First-principles data

| formula | symmetry | system | theory | remark | result |
|---|---|---|---|---|---|
| orthorhombic Cr$_2$O$_5$P | No. 62 | - | r2SCAN+U | - | net moment 0.00 μB/atom |
| Ba2Ru7O18 | P-1 | - | r2SCAN meta-GGA | - | density 6.46 g/cm³; energy above competing phases -4 meV/atom; cohesive energy 5.19 eV/atom |
| Ni2AuTeO6 | P1 | - | r2SCAN+U | - | volume 11.7 Å³/atom |
| ottemannite tin sesquisulfide | - | temperature: 600, carriers: electrons, doping: 19 | AMSET, without screening, in r2SCAN with spin-orbit coupling | - | mobility of electrons at 600 K by AMSET 12 cm²/(V s); Seebeck coefficient with 10¹⁹ electrons per cm³ at 600 K by AMSET -466 μV/K; peak power factor with electrons at 600 K by AMSET 15.5 μW/(cm K²) |
| trigonal Bi$_2$La$_3$Se | No. 164 | (10$\bar{1}$2) surface | r2SCAN+rVV10 | - | work function 3.17 eV |
| cubic Co$_4$MnNb | No. 216 | - | r2SCAN meta-GGA | - | shear modulus 75 GPa; Young's modulus 199 GPa |
| tetragonal Co$_4$Ga$_3$Ta | No. 139 | - | r2SCAN meta-GGA | - | bulk modulus 199 GPa |
| monoclinic Ag$_2$Ga$_2$SSe$_3$ | No. 5 | - | r2SCAN meta-GGA | - | volume 23.9 Å³/atom |
| Sc2GeTe4 | R-3m | - | MPB, on r2SCAN with the gap of HSE06 | the shortest wavelength that was tried | shortest wavelength at which a waveguide's dispersion is anomalous 1031 nm |
| tetragonal Al$_4$Au$_4$Ba | No. 87 | (110) surface | r2SCAN meta-GGA | - | surface energy 1.02 J/m2 |
| Sm₂InGe₂ | P4/mbm | - | r2SCAN+rVV10 | - | bulk modulus 74 GPa |
| changchengite (BiIrS) | - | - | AMSET without the carriers' screening of phonons (r2SCAN's bands fitted to HSE06's, with spin-orbit coupling) | - | share of polar phonons in the pure crystal's scattering of holes at 600 K 93 %; ratio of the best axis's peak power factor with holes at 600 K by AMSET to the worst axis's at that doping 1.0; peak power factor with holes at 600 K by AMSET along the best axis 53.6 μW/(cm K²); conductivity with 10¹⁹ holes per cm³ at 600 K by AMSET 118 S/cm; mobility with 10¹⁹ holes per cm³ at 600 K by AMSET 74 cm²/(V s) |